First-principles data

10^20.2 cm⁻³ Al-doped 4H-SiC from growth at 2200 °C and anion share 1 by VASP (PBEsol) -> log10 of the holes per cm³ 19.77, log10 of the solubility per cm³ 20.70, supersaturation -0.512 eV